Relaxed structures from a DFT study of interstitial H near the interface of amorphous HfO2 on monolayer WS2

They can include metastable forms and reference structures, such as a clean host or a free molecule. Learned potentials proposed many of the starting structures, and made any amorphous part.

A periodic cell (H9Hf46O96S32W16, charge -1), relaxed in r2SCAN+rVV10:
199
Lattice="12.6808 0 0 0 10.9819 0 0 0 19.6542" pbc="T T T"
S 1.314 6.98 1.409
S 10.823 6.995 1.435
S 12.404 9.795 1.389
S 1.339 1.526 1.51
S 4.468 1.534 1.52
S 7.641 1.541 1.482
S 10.842 1.546 1.508
S 12.423 4.242 1.485
S 2.901 4.271 1.513
S 6.066 4.281 1.497
S 9.254 4.255 1.5
S 7.642 7.025 1.466
S 4.471 7.068 1.521
S 2.942 9.808 1.472
S 6.04 9.793 1.533
S 9.237 9.805 1.453
W 1.318 8.831 2.891
W 9.236 0.628 3.039
W 12.425 0.588 3.037
W 2.88 6.121 3.041
W 9.235 6.109 3.022
W 12.422 6.1 3.008
W 7.664 8.858 3.022
W 10.846 8.851 2.965
W 2.916 0.595 3.115
W 6.074 0.64 3.078
W 1.324 3.356 3.076
W 4.493 3.375 3.068
W 7.656 3.369 3.053
W 10.84 3.368 3.076
W 6.071 6.123 3.051
W 4.454 8.905 3.118
S 10.829 7.035 4.543
S 9.278 9.74 4.54
S 12.475 9.706 4.521
S 1.288 1.518 4.625
S 7.667 1.546 4.628
S 10.824 1.502 4.618
S 4.5 1.56 4.649
S 2.909 4.302 4.631
S 6.083 4.303 4.62
S 9.241 4.296 4.619
S 12.424 4.308 4.623
S 4.48 7.023 4.621
S 7.666 7.041 4.594
S 1.317 7.082 4.563
S 6.109 9.781 4.637
S 3.055 9.877 4.853
H 4.013 10.478 5.73
H 8.988 10.081 6.684
H 11.349 7.4 6.868
H 8.983 3.369 7.172
O 2.488 1.991 7.267
O 11.89 10.619 7.299
O 12.046 2.54 7.378
H 6.289 5.39 7.412
O 12.161 7.465 7.389
O 9.133 10.734 7.379
Hf 10.71 1.154 7.543
O 1.583 4.714 7.645
O 6.702 6.255 7.57
O 3.643 6.57 7.653
O 5.321 3.82 7.802
O 8.92 2.778 7.942
O 4.3 9.726 7.897
O 1.905 9.724 8.013
O 5.161 1.036 8.291
Hf 3.587 4.678 8.276
Hf 3.091 0.472 8.361
Hf 1.035 2.805 8.369
O 11.009 4.931 8.385
Hf 12.648 9.24 8.429
O 7.554 8.918 8.51
Hf 0.096 5.773 8.591
Hf 6.58 2.543 8.676
Hf 3.249 8.15 8.686
Hf 5.975 10.154 8.888
O 1.294 7.451 9.107
O 7.489 0.629 9.279
O 1.036 1.064 9.332
Hf 7.188 6.98 9.284
O 10.697 8.798 9.44
Hf 9.093 10.009 9.424
O 10.445 0.687 9.451
O 9.103 6.379 9.451
O 2.986 3.147 9.604
Hf 9.59 4.348 9.639
O 7.454 4.365 9.586
O 5.291 8.012 9.621
O 0.609 4.211 9.951
O 3.677 5.52 10.164
O 3.16 0.138 10.365
O 0.438 9.647 10.391
O 5.939 2.492 10.545
O 12.167 6.495 10.47
O 11.116 3.146 10.607
O 3.054 8.235 10.818
O 5.784 10.519 10.82
O 8.43 8.49 10.877
O 8.549 2.611 11.032
Hf 10.197 7.303 10.969
O 6.504 6.176 11.134
Hf 1.157 0.47 11.224
Hf 0.868 7.876 11.214
Hf 10.302 1.52 11.341
Hf 4.614 6.893 11.346
O 8.869 10.88 11.339
Hf 2.9 3.964 11.447
O 10.236 5.288 11.414
Hf 7.098 1.023 11.454
Hf 6.829 4.117 11.581
Hf 12.181 4.631 11.664
Hf 4.025 10.121 11.89
O 1.496 5.421 11.993
O 1.773 2.262 12.115
O 12.029 0.713 12.229
O 11.624 8.213 12.16
O 4.856 4.247 12.28
O 5.244 8.545 12.514
O 2.064 10.194 12.528
Hf 8.245 9.248 12.79
O 9.267 7.346 13.018
O 4.525 0.56 13.095
O 6.838 2.398 13.064
O 8.185 4.635 13.06
O 1.494 7.847 13.077
O 3.744 6.52 13.19
O 7.134 10.84 13.216
O 9.794 1.655 13.323
O 12.295 3.541 13.395
O 9.94 9.784 13.551
O 2.771 3.989 13.696
O 12.181 6.112 13.684
Hf 1.781 6.036 14.028
Hf 11.046 7.899 14.095
Hf 11.165 0.32 14.172
Hf 1.319 2.557 14.167
O 6.016 5.916 14.214
Hf 8.525 2.977 14.313
Hf 8.05 6.244 14.422
Hf 5.03 7.718 14.371
O 7.188 8.275 14.428
Hf 1.601 9.41 14.423
Hf 5.891 0.845 14.485
Hf 4.628 4.436 14.467
O 12.241 9.545 14.586
O 1.705 0.504 14.696
O 3.556 9.06 14.874
O 4.782 2.469 15.149
Hf 11.557 4.741 15.204
O 9.991 6.131 15.164
O 12.431 1.724 15.371
O 0.934 4.523 15.351
O 1.366 7.493 15.421
O 10.177 3.232 15.487
O 7.804 4.489 15.537
O 3.425 5.774 15.511
O 7.518 1.75 15.569
O 5.709 10.25 15.702
O 10.17 0.498 15.842
O 9.91 8.671 15.91
O 2.26 2.559 16.131
O 11.982 6.514 16.441
O 5.244 7.751 16.394
O 7.849 6.884 16.501
O 5.286 4.467 16.617
Hf 7.087 8.844 16.635
Hf 1.279 0.685 16.745
O 1.64 9.635 16.68
Hf 3.902 9.473 16.888
Hf 11.214 2.053 17.068
Hf 4.231 2.43 17.119
Hf 10.165 7.074 17.141
O 11.821 4.053 17.187
O 8.073 10.486 17.194
O 3.344 0.496 17.313
Hf 1.224 3.948 17.322
Hf 0.825 7.693 17.29
O 12.065 0.087 17.427
Hf 7.196 5.03 17.36
Hf 10.25 10.145 17.398
Hf 7.738 1.515 17.543
Hf 3.802 5.952 17.482
O 3.061 7.875 17.828
O 5.794 1.545 17.936
O 1.626 5.885 17.872
O 0.54 2.177 18.032
O 11.593 8.431 17.957
O 3.247 3.96 18.072
O 9.742 1.233 18.22
O 7.836 3.399 18.163
O 9.16 5.623 18.249
O 5.658 9.357 18.177
O 8.935 8.465 18.28
O 5.665 6.04 18.537
H 9.529 4.859 18.707
H 5.853 10.172 18.662
H 5.809 6.775 19.148
H 8.796 8.278 19.215

A periodic cell (H9Hf46O96S32W16, net moment 1 μB), relaxed in r2SCAN+rVV10:
199
Lattice="12.6808 0 0 0 10.9819 0 0 0 19.6542" pbc="T T T"
S 7.671 1.419 1.446
S 1.379 1.399 1.521
S 4.533 1.404 1.531
S 2.953 4.138 1.547
S 6.119 4.139 1.508
S 9.316 4.121 1.515
S 12.479 4.121 1.522
S 1.388 6.878 1.508
S 4.527 6.915 1.543
S 7.715 6.896 1.494
S 10.894 6.857 1.473
S 2.982 9.649 1.515
S 12.514 9.632 1.482
S 6.136 9.655 1.531
S 9.331 9.669 1.523
S 10.883 1.383 1.558
W 10.952 8.681 3.033
W 12.504 0.444 3.08
W 2.947 0.488 3.096
W 6.15 0.51 3.087
W 9.188 0.548 3.076
W 1.373 3.218 3.108
W 4.546 3.235 3.094
W 7.706 3.213 3.065
W 10.891 3.23 3.1
W 2.961 5.972 3.096
W 6.136 5.979 3.064
W 9.297 5.969 3.054
W 12.472 5.966 3.067
W 1.396 8.71 3.064
W 4.557 8.743 3.094
W 7.718 8.722 3.063
S 10.856 1.368 4.649
S 9.291 4.15 4.64
S 6.145 4.16 4.631
S 1.378 6.886 4.643
S 4.567 6.897 4.635
S 7.722 6.896 4.626
S 10.875 6.876 4.609
S 9.337 9.624 4.566
S 12.5 9.595 4.614
S 1.355 1.38 4.656
S 4.546 1.4 4.652
S 7.673 1.44 4.702
S 2.972 4.149 4.67
S 12.47 4.157 4.656
S 2.964 9.63 4.653
S 6.155 9.645 4.656
H 9.043 10.129 6.64
H 11.377 7.345 6.87
O 2.602 1.979 7.231
H 8.973 3.334 7.152
H 4.612 2.731 7.281
H 5.514 6.651 7.332
O 11.965 10.637 7.316
O 12.15 2.562 7.431
O 12.182 7.436 7.4
O 9.197 10.741 7.373
Hf 10.796 1.174 7.53
O 3.529 6.755 7.506
O 5.168 3.486 7.572
O 1.701 4.795 7.689
O 5.998 6.041 7.914
O 4.297 9.703 7.863
O 8.948 2.791 7.96
O 1.894 9.703 8.034
Hf 3.709 4.902 8.229
Hf 3.096 0.412 8.329
O 5.185 1.001 8.283
Hf 1.192 2.847 8.338
O 11.041 4.932 8.425
O 7.519 8.882 8.466
Hf 12.632 9.218 8.453
Hf 0.123 5.781 8.611
Hf 6.674 2.454 8.709
Hf 3.218 8.186 8.758
Hf 5.952 10.118 8.902
O 7.497 0.626 9.241
O 1.276 7.464 9.152
O 1.157 1.122 9.322
Hf 7.107 6.969 9.329
O 10.462 0.681 9.433
O 9.027 6.37 9.391
O 10.677 8.79 9.411
Hf 9.083 10.011 9.382
O 3.108 3.306 9.51
O 7.362 4.375 9.523
Hf 9.562 4.353 9.617
O 5.266 8.093 9.673
O 0.726 4.21 10.027
O 3.613 5.728 10.058
O 3.199 0.092 10.325
O 0.432 9.669 10.397
O 5.929 2.486 10.526
O 12.125 6.498 10.451
O 11.116 3.183 10.592
O 8.389 8.498 10.837
O 5.822 10.547 10.838
O 8.535 2.632 10.936
Hf 10.152 7.315 10.942
O 3.033 8.25 10.915
O 6.509 6.233 11.146
Hf 1.166 0.486 11.217
Hf 0.833 7.869 11.246
Hf 10.304 1.54 11.298
Hf 2.744 4.051 11.337
O 8.854 10.893 11.303
O 10.183 5.307 11.39
Hf 4.579 6.875 11.442
Hf 7.099 1.047 11.481
Hf 6.763 4.151 11.553
Hf 12.137 4.671 11.665
Hf 4.037 10.12 11.88
O 1.455 5.585 11.969
O 1.774 2.316 12.064
O 4.775 4.466 12.145
O 11.571 8.23 12.122
O 12.029 0.756 12.197
O 5.281 8.565 12.507
O 2.084 10.271 12.54
Hf 8.217 9.283 12.767
O 6.793 2.467 13.024
O 8.125 4.68 13.025
O 9.233 7.385 12.992
O 4.545 0.576 13.074
O 1.426 7.929 13.109
O 7.163 10.908 13.246
O 9.758 1.704 13.268
O 3.708 6.625 13.288
O 12.29 3.588 13.368
O 9.916 9.826 13.521
O 2.732 4.072 13.627
O 12.141 6.158 13.674
Hf 1.736 6.105 14.045
Hf 11.136 0.378 14.147
Hf 1.315 2.616 14.149
Hf 11.01 7.959 14.079
O 5.976 5.994 14.208
Hf 8.498 3.031 14.288
Hf 8.023 6.29 14.407
Hf 5.052 7.837 14.404
O 7.195 8.329 14.44
Hf 1.577 9.482 14.432
Hf 5.862 0.887 14.491
Hf 4.57 4.53 14.459
O 12.212 9.61 14.555
O 1.7 0.573 14.688
O 3.525 9.11 14.882
O 4.753 2.541 15.102
Hf 11.524 4.798 15.204
O 9.964 6.194 15.151
O 12.414 1.781 15.344
O 0.898 4.572 15.334
O 10.154 3.282 15.45
O 1.335 7.552 15.438
O 7.497 1.809 15.543
O 7.784 4.542 15.513
O 3.336 5.754 15.556
O 5.683 10.246 15.655
O 10.15 0.555 15.813
O 9.908 8.723 15.892
O 2.248 2.632 16.107
O 5.214 7.785 16.43
O 11.952 6.555 16.457
O 7.832 6.935 16.499
O 5.262 4.523 16.592
Hf 1.265 0.751 16.734
Hf 7.069 8.894 16.661
O 1.612 9.697 16.681
Hf 3.864 9.525 16.896
Hf 11.199 2.102 17.048
Hf 4.212 2.505 17.086
Hf 10.136 7.13 17.141
O 11.796 4.097 17.173
O 8.055 10.546 17.152
O 3.325 0.559 17.292
Hf 1.204 4.012 17.31
Hf 7.181 5.079 17.346
Hf 0.793 7.746 17.303
O 12.046 0.145 17.406
Hf 10.232 10.201 17.373
Hf 7.725 1.572 17.523
Hf 3.777 6.004 17.498
O 3.027 7.93 17.842
O 5.772 1.582 17.877
O 1.592 5.939 17.896
O 0.53 2.236 18.016
O 11.559 8.488 17.962
O 7.815 3.447 18.148
O 3.226 4.012 18.075
O 9.727 1.283 18.196
O 9.142 5.665 18.241
O 5.621 9.484 18.167
O 8.895 8.532 18.263
O 5.657 6.046 18.543
H 5.803 10.349 18.566
H 9.513 4.91 18.713
H 5.818 6.725 19.209
H 8.799 8.443 19.22

A periodic cell (H9Hf46O96S32W16, charge -1), relaxed in r2SCAN+rVV10:
199
Lattice="12.6808 0 0 0 10.9819 0 0 0 19.6542" pbc="T T T"
S 1.351 1.395 1.52
S 4.499 1.397 1.516
S 7.676 1.395 1.478
S 10.875 1.402 1.511
S 2.924 4.131 1.537
S 6.082 4.134 1.492
S 9.286 4.124 1.485
S 12.461 4.128 1.505
S 1.355 6.882 1.498
S 4.488 6.888 1.517
S 7.675 6.877 1.469
S 10.87 6.873 1.467
S 2.932 9.647 1.499
S 6.091 9.639 1.505
S 12.463 9.644 1.478
S 9.286 9.656 1.49
W 9.269 0.493 3.048
W 7.686 3.232 3.038
W 9.269 5.966 3.027
W 7.686 8.707 3.033
W 10.877 8.71 3.025
W 2.926 0.479 3.089
W 6.098 0.481 3.065
W 12.446 0.472 3.075
W 1.346 3.216 3.099
W 4.518 3.223 3.085
W 10.863 3.232 3.071
W 2.928 5.968 3.084
W 6.098 5.971 3.051
W 12.448 5.968 3.055
W 1.35 8.714 3.056
W 4.508 8.714 3.062
S 7.689 1.413 4.609
S 10.837 1.396 4.632
S 6.118 4.15 4.622
S 9.264 4.153 4.615
S 12.436 4.156 4.641
S 1.342 6.888 4.634
S 4.527 6.886 4.633
S 7.694 6.886 4.599
S 10.841 6.881 4.587
S 2.928 9.618 4.638
S 6.104 9.605 4.602
S 9.282 9.611 4.569
S 12.445 9.61 4.61
S 1.327 1.377 4.651
S 4.523 1.389 4.652
S 2.942 4.141 4.661
H 6.417 0.022 6.768
H 9.378 10.119 6.767
H 7.137 10.826 6.924
H 11.282 7.476 6.977
O 2.479 2.094 7.223
O 11.733 10.761 7.307
O 12.004 2.598 7.354
O 12.164 7.597 7.351
O 9.109 10.811 7.383
H 6.282 5.433 7.451
O 1.6 4.8 7.618
O 6.669 6.322 7.561
Hf 10.515 1.396 7.688
O 3.614 6.646 7.682
O 5.358 3.899 7.825
O 4.281 9.856 7.833
O 1.872 9.853 7.974
O 8.946 2.79 8.154
Hf 0.995 2.897 8.321
Hf 3.61 4.729 8.302
O 11.043 5.086 8.301
Hf 3.107 0.613 8.365
O 5.145 1.158 8.362
Hf 12.587 9.419 8.368
O 7.546 8.97 8.537
Hf 0.132 5.892 8.576
Hf 3.219 8.278 8.641
Hf 6.697 2.642 8.696
Hf 5.96 10.237 8.864
O 1.283 7.575 9.097
O 7.494 0.664 9.311
O 1.026 1.176 9.311
Hf 7.182 7.037 9.279
O 9.093 6.448 9.388
O 10.678 8.827 9.412
O 10.464 0.688 9.539
Hf 9.599 4.379 9.464
Hf 9.084 10.048 9.462
O 2.969 3.199 9.597
O 7.454 4.456 9.607
O 5.264 8.107 9.583
O 0.556 4.283 9.878
O 3.708 5.538 10.195
O 3.123 0.22 10.369
O 0.368 9.78 10.35
O 11.086 3.183 10.529
O 12.198 6.563 10.482
O 5.974 2.566 10.554
O 3.034 8.335 10.773
O 5.74 10.587 10.813
Hf 10.19 7.32 10.934
O 8.432 8.523 10.888
O 8.511 2.655 11.117
O 6.474 6.247 11.137
Hf 1.126 0.557 11.194
Hf 0.833 8.029 11.171
O 10.23 5.323 11.346
Hf 4.595 7.006 11.293
Hf 10.265 1.601 11.364
O 8.85 10.92 11.376
Hf 7.073 1.066 11.466
Hf 2.959 3.98 11.473
Hf 6.856 4.176 11.59
Hf 12.167 4.668 11.609
Hf 3.997 10.2 11.884
O 1.499 5.357 11.996
O 1.772 2.313 12.115
O 11.594 8.285 12.144
O 12.018 0.797 12.253
O 4.888 4.219 12.33
O 5.202 8.61 12.521
O 2.003 10.223 12.486
Hf 8.245 9.288 12.791
O 9.257 7.379 13.023
O 1.484 7.867 13.029
O 4.48 0.624 13.116
O 6.822 2.424 13.112
O 8.201 4.675 13.085
O 3.737 6.542 13.129
O 7.092 10.855 13.216
O 9.78 1.685 13.361
O 12.264 3.579 13.373
O 9.929 9.825 13.573
O 2.788 4.003 13.721
O 12.167 6.153 13.66
Hf 1.781 6.06 13.981
Hf 1.3 2.597 14.149
Hf 11.04 7.93 14.073
Hf 11.162 0.354 14.167
O 6.012 5.944 14.216
Hf 8.512 3.008 14.325
Hf 4.997 7.724 14.347
Hf 8.041 6.284 14.426
O 7.165 8.312 14.426
Hf 1.588 9.439 14.386
Hf 5.879 0.888 14.481
Hf 4.644 4.442 14.463
O 12.235 9.571 14.587
O 1.687 0.538 14.68
O 3.546 9.101 14.849
O 4.78 2.497 15.186
Hf 11.55 4.775 15.172
O 9.979 6.16 15.166
O 0.928 4.558 15.327
O 12.424 1.765 15.377
O 1.373 7.525 15.382
O 10.167 3.271 15.504
O 3.448 5.839 15.475
O 7.507 1.783 15.596
O 7.791 4.525 15.554
O 5.694 10.306 15.719
O 10.169 0.535 15.852
O 9.896 8.708 15.914
O 2.251 2.59 16.129
O 11.98 6.561 16.404
O 5.229 7.794 16.377
O 7.836 6.928 16.511
O 5.278 4.504 16.641
Hf 7.07 8.89 16.602
Hf 1.265 0.72 16.73
O 1.634 9.67 16.656
Hf 3.886 9.511 16.859
Hf 11.204 2.097 17.065
Hf 4.217 2.457 17.136
Hf 10.165 7.104 17.128
O 11.818 4.1 17.177
Hf 0.822 7.73 17.245
O 8.061 10.517 17.223
O 3.326 0.529 17.327
Hf 1.214 3.985 17.301
O 12.059 0.125 17.442
Hf 7.186 5.071 17.364
Hf 10.245 10.177 17.387
Hf 3.798 5.993 17.451
Hf 7.725 1.552 17.559
O 3.058 7.916 17.821
O 1.619 5.926 17.852
O 5.778 1.574 17.979
O 0.534 2.22 18.035
O 11.604 8.457 17.953
O 3.234 4.005 18.073
O 9.732 1.287 18.232
O 7.805 3.439 18.195
O 5.639 9.398 18.172
O 9.169 5.652 18.252
O 8.958 8.492 18.291
O 5.66 6.128 18.535
H 9.547 4.855 18.643
H 5.841 10.255 18.578
H 5.815 6.982 18.959
H 8.835 8.305 19.227

A periodic cell (H9Hf46O96S32W16, charge +1), relaxed in HSE06+D3(BJ):
199
Lattice="12.6808 0 0 0 10.9819 0 0 0 19.6542" pbc="T T T"
S 1.279 1.442 1.487
S 7.618 1.447 1.486
S 4.453 1.45 1.484
S 10.795 1.453 1.508
S 2.867 4.193 1.499
S 6.035 4.187 1.488
S 9.216 4.176 1.499
S 12.378 4.184 1.482
S 1.287 6.932 1.473
S 4.441 6.949 1.505
S 7.616 6.934 1.479
S 10.793 6.922 1.466
S 2.881 9.687 1.471
S 6.034 9.691 1.505
S 9.207 9.704 1.495
S 12.387 9.69 1.454
W 2.873 0.527 3.028
W 6.035 0.534 3.045
W 9.199 0.54 3.043
W 12.373 0.512 3.036
W 1.281 3.282 3.038
W 4.454 3.277 3.041
W 7.619 3.276 3.037
W 2.867 6.025 3.042
W 6.035 6.022 3.036
W 9.203 6.02 3.026
W 12.384 6.019 3.025
W 1.288 8.767 3.013
W 4.452 8.774 3.046
W 7.615 8.761 3.031
W 10.81 8.759 3.004
W 10.802 3.282 3.057
S 9.218 9.656 4.545
S 1.272 1.433 4.55
S 4.45 1.445 4.59
S 10.783 1.437 4.598
S 7.613 1.452 4.596
S 2.873 4.198 4.593
S 6.038 4.197 4.588
S 9.202 4.2 4.593
S 12.388 4.208 4.594
S 1.283 6.944 4.579
S 4.455 6.939 4.592
S 7.622 6.937 4.582
S 10.788 6.936 4.558
S 2.859 9.68 4.583
S 6.042 9.681 4.599
S 12.388 9.654 4.557
H 2.134 1.928 6.346
H 9.023 10.105 6.694
H 11.297 7.447 6.907
O 2.478 2.095 7.234
H 9.021 3.411 7.165
O 11.891 10.666 7.268
O 12.088 2.548 7.404
H 6.291 5.426 7.45
O 12.143 7.526 7.357
O 9.149 10.771 7.373
Hf 10.709 1.196 7.562
O 6.717 6.285 7.575
O 1.562 4.736 7.678
O 3.604 6.61 7.671
O 5.301 3.867 7.828
O 8.964 2.81 7.921
O 4.28 9.808 7.894
O 1.902 9.804 8.004
O 5.134 1.089 8.308
Hf 3.579 4.729 8.314
Hf 3.102 0.493 8.432
O 11.017 4.993 8.374
Hf 12.63 9.299 8.423
Hf 0.951 2.92 8.546
O 7.553 8.974 8.515
Hf 0.08 5.864 8.588
Hf 6.578 2.594 8.696
Hf 3.234 8.216 8.668
Hf 5.975 10.204 8.892
O 1.268 7.545 9.079
O 7.48 0.671 9.27
O 1.096 1.105 9.333
Hf 7.198 7.037 9.28
O 10.702 8.836 9.42
Hf 9.099 10.048 9.428
O 10.463 0.717 9.456
O 9.099 6.412 9.459
O 2.933 3.154 9.581
O 7.485 4.358 9.586
Hf 9.612 4.392 9.643
O 5.285 8.064 9.592
O 0.545 4.295 9.96
O 3.704 5.489 10.204
O 3.181 0.142 10.379
O 0.425 9.716 10.376
O 12.196 6.554 10.481
O 5.949 2.527 10.559
O 11.121 3.185 10.624
O 3.05 8.251 10.779
O 5.789 10.549 10.821
O 8.452 8.528 10.876
Hf 10.211 7.342 10.966
O 8.559 2.633 11.053
O 6.487 6.194 11.094
Hf 1.166 0.493 11.247
Hf 0.865 7.96 11.21
Hf 4.613 6.946 11.319
O 8.877 10.916 11.334
Hf 10.307 1.557 11.355
O 10.253 5.337 11.405
Hf 7.108 1.054 11.464
Hf 2.97 3.947 11.507
Hf 6.856 4.143 11.595
Hf 12.185 4.686 11.724
Hf 4.06 10.159 11.931
O 1.529 5.354 12.017
O 1.811 2.269 12.123
O 12.047 0.747 12.227
O 11.633 8.259 12.154
O 4.902 4.217 12.323
O 5.235 8.56 12.513
O 2.072 10.192 12.507
Hf 8.271 9.277 12.795
O 9.286 7.381 13.017
O 4.553 0.613 13.093
O 6.874 2.415 13.076
O 8.207 4.661 13.07
O 1.512 7.844 13.057
O 3.77 6.518 13.157
O 7.14 10.854 13.204
O 9.821 1.679 13.33
O 12.313 3.545 13.405
O 12.185 6.111 13.648
O 9.96 9.812 13.558
O 2.819 3.982 13.715
Hf 1.819 6.043 14.015
Hf 11.062 7.929 14.086
Hf 11.19 0.343 14.173
Hf 1.343 2.569 14.18
O 6.044 5.929 14.216
Hf 8.557 3.006 14.321
Hf 8.076 6.271 14.432
Hf 5.04 7.709 14.364
O 7.197 8.295 14.418
Hf 1.617 9.413 14.417
Hf 5.928 0.877 14.488
Hf 4.671 4.441 14.486
O 12.265 9.568 14.562
O 1.717 0.511 14.689
O 3.581 9.078 14.847
O 4.817 2.48 15.181
Hf 11.586 4.762 15.206
O 10.021 6.162 15.161
O 0.965 4.534 15.341
O 12.462 1.737 15.381
O 1.377 7.504 15.397
O 10.208 3.258 15.49
O 7.834 4.52 15.545
O 3.469 5.814 15.491
O 7.548 1.774 15.571
O 5.728 10.283 15.697
O 10.206 0.521 15.846
O 9.975 8.689 15.909
O 2.283 2.562 16.134
O 12.011 6.512 16.444
O 5.257 7.784 16.387
O 7.868 6.925 16.508
O 5.309 4.495 16.628
Hf 7.086 8.884 16.613
Hf 1.302 0.694 16.741
O 1.668 9.642 16.658
Hf 3.912 9.482 16.867
Hf 11.247 2.066 17.069
Hf 4.254 2.423 17.137
Hf 10.204 7.095 17.142
O 11.857 4.057 17.184
O 8.101 10.499 17.194
O 3.357 0.504 17.329
Hf 1.25 3.956 17.316
Hf 0.855 7.695 17.273
O 12.091 0.105 17.444
Hf 7.223 5.057 17.362
Hf 10.283 10.161 17.385
Hf 7.77 1.536 17.541
Hf 3.826 5.961 17.471
O 3.082 7.887 17.823
O 1.66 5.892 17.873
O 5.824 1.543 17.954
O 0.574 2.189 18.036
O 11.648 8.428 17.964
O 3.273 3.97 18.068
O 9.764 1.254 18.221
O 7.839 3.419 18.17
O 5.664 9.424 18.164
O 9.191 5.64 18.251
O 9.013 8.495 18.293
O 5.685 6.074 18.544
H 5.846 10.299 18.527
H 9.562 4.852 18.652
H 5.847 6.869 19.056
H 8.899 8.341 19.23
